First-principles data

GGA-PBEsol gives BeGeN2 (space group I-42d) an elastic stiffness c13 of 144.2 GPa, an elastic stiffness c33 of 343.1 GPa, an elastic stiffness c44 of 193.9 GPa, an isotropic Poisson ratio (VRH) of 0.217, a longitudinal wave velocity of the polycrystalline aggregate of 8.991 km s⁻¹ and a transverse sound velocity vt of the polycrystalline aggregate of 5.402 km s⁻¹.
GGA-PBEsol predicts that tetragonal CdPbAs2 (space group P-4m2, tetragonal) has an elastic stiffness c13 of 41.91 GPa, an elastic stiffness c33 of 62.36 GPa, an elastic stiffness c44 of 24.43 GPa, an isotropic Poisson ratio (VRH) of 0.341, a longitudinal wave velocity of the polycrystalline aggregate of 3.321 km s⁻¹ and a transverse sound velocity vt of the polycrystalline aggregate of 1.631 km s⁻¹.
GGA-PBEsol predicts that trigonal RbNaZn2Sb2 (space group P-3m1, trigonal) has an elastic stiffness c13 of 10.73 GPa, an elastic stiffness c33 of 24.09 GPa, an elastic stiffness c44 of 13.55 GPa, an isotropic Poisson ratio (VRH) of 0.212, a longitudinal wave velocity of the polycrystalline aggregate of 3.422 km s⁻¹ and a transverse sound velocity vt of the polycrystalline aggregate of 2.070 km s⁻¹.
GGA-PBEsol gives AlB2-type scandium diboride an elastic stiffness c13 of 78.45 GPa, an elastic stiffness c33 of 378.3 GPa, an elastic stiffness c44 of 196.5 GPa, an isotropic Poisson ratio (VRH) of 0.122, a longitudinal wave velocity of the polycrystalline aggregate of 11.21 km s⁻¹ and a transverse sound velocity vt of the polycrystalline aggregate of 7.357 km s⁻¹.
vdW-DF2 predicts that AlB2N2P (space group I-4m2) has an elastic stiffness c13 of 104.8 GPa, an elastic stiffness c33 of 378.2 GPa, an elastic stiffness c44 of 83.65 GPa, an isotropic Poisson ratio (VRH) of 0.239, a HV (empirical estimate) of 18.02 GPa and a longitudinal wave velocity of the polycrystalline aggregate of 10.71 km s⁻¹.
r²SCAN predicts that trigonal KLaBaF6 (space group P3, trigonal) (remark: doubtful) has an elastic stiffness c13 of 37.82 GPa, an elastic stiffness c33 of 117.1 GPa, an elastic stiffness c44 of 27.34 GPa, an isotropic Poisson ratio (VRH) of 0.305, a longitudinal wave velocity of the polycrystalline aggregate of 4.547 km s⁻¹ and a transverse sound velocity vt of the polycrystalline aggregate of 2.409 km s⁻¹.
GGA-PBEsol gives Ga4Al2BP7 (space group R3m) an elastic stiffness c13 of 46.74 GPa, an elastic stiffness c33 of 196.0 GPa, an elastic stiffness c44 of 47.39 GPa, an isotropic Poisson ratio (VRH) of 0.258, a HV (empirical estimate) of 7.943 GPa and a longitudinal wave velocity of the polycrystalline aggregate of 6.785 km s⁻¹.
HSE predicts that hexagonal BaNiAs (space group P-6m2, hexagonal) has an elastic stiffness c13 of 30.56 GPa, an elastic stiffness c33 of 116.6 GPa, an elastic stiffness c44 of 29.07 GPa, an isotropic Poisson ratio (VRH) of 0.323, a longitudinal wave velocity of the polycrystalline aggregate of 3.996 km s⁻¹ and a transverse sound velocity vt of the polycrystalline aggregate of 2.043 km s⁻¹.
BEEF-vdW predicts that NbCu (space group P4/mmm) has an elastic stiffness c13 of 122.4 GPa, an elastic stiffness c33 of 214.4 GPa, an elastic stiffness c44 of 98.53 GPa, an isotropic Poisson ratio (VRH) of 0.353, a longitudinal wave velocity of the polycrystalline aggregate of 5.110 km s⁻¹ and a transverse sound velocity vt of the polycrystalline aggregate of 2.432 km s⁻¹.
GGA-PBEsol predicts that rhombohedral NaScS2 (space group R3m, rhombohedral) has an elastic stiffness c13 of 24.20 GPa, an elastic stiffness c33 of 102.2 GPa, an elastic stiffness c44 of 17.54 GPa, an isotropic Poisson ratio (VRH) of 0.275, a longitudinal wave velocity of the polycrystalline aggregate of 5.861 km s⁻¹ and a transverse sound velocity vt of the polycrystalline aggregate of 3.265 km s⁻¹.
rVV10 gives rhombohedral Sr2TeBr2 (space group R-3m, rhombohedral) an elastic stiffness c13 of 13.61 GPa, an elastic stiffness c33 of 23.45 GPa, an elastic stiffness c44 of 9.48 GPa and an isotropic Poisson ratio (VRH) of 0.285.
LDA gives Zn2OCl2 (space group P-3m1) an elastic stiffness c13 of 17.90 GPa, an elastic stiffness c33 of 47.84 GPa, an elastic stiffness c44 of 8.80 GPa and an isotropic Poisson ratio (VRH) of 0.351.